YUSe4 in C2/m
functional: r²SCAN+rVV10
distance to the convex hull: 61 meV per atom
cohesive energy: 5.16 eV per atom
density: 5.95 g/cc
DFT+SOC formation energy: -1.653 eV per atom

B2 ErZn in Pm-3m, neutral Er monovacancy (V_Er), Er-rich
functional: r2SCAN
defect formation enthalpy ΔH_f: 2.4 eV

ScVTe2O8 in P2_1/c
functional: r²SCAN+rVV10
electron affinity of the monolayer: 4.02 eV
single-layer thickness (outermost atoms, center to center): 6.41 Å
centre-to-centre layer separation in the crystal: 7.22 Å
shortest interlayer contact: 2.66 Å

Ni3Cu (110) in Pm-3m, outermost layer half a layer of Ni, subsurface NiCu
functional: r2SCAN
E_vac − E_F: 4.5 eV

SrSn3Se4 (110) in Cmmm, outermost layer half a layer of Sn, subsurface 2 Se
functional: r²SCAN+rVV10
surface energy σ: 0.3 J/m^2

cerussite (lead carbonate) in Pnma, O monovacancy (V_O), site 8d at 0.09 0.04 0.82
functional: r²SCAN with HSE06 band edges
remark: further charges may be stable
(0/2+) thermodynamic transition level above the valence band edge: 2.55 eV
(0/2+) thermodynamic transition level below the conduction band edge: 2.08 eV

LaRuGe3 (101) in I4mm, outermost layer Ge, subsurface Ge and Ru
functional: r2SCAN
E_vac − E_F: 4.8 eV

AlSiSe3 in P-31m, Si monovacancy (V_Si)
functional: r²SCAN+rVV10 with HSE06 band edges
remark: further charges may be stable
(2−/0) thermodynamic transition level above the valence band edge: 1.25 eV
(2−/0) thermodynamic transition level below the conduction band edge: 1.26 eV